First-principles data

Compound	System	Method	Remark	net Bader charge of the molybdenum atom in the ground state [e]	Bader charge on core-ionised Mo, counting the hole's positive charge [e]
bare Mo(110)	surface Mo atom (bonded to 10 Mo, and to C and Ru of the adsorbate; 0.1 Å above the adsorbate-free surface's top heavy atom) beside intact adsorbed (benzene)(1,3-cyclohexadiene)ruthenium, coverage 0.89 per nm²	r²SCAN on r²SCAN+rVV10 geometries	partly dissociated, with a bond stretched by over 18%	0.25	-0.22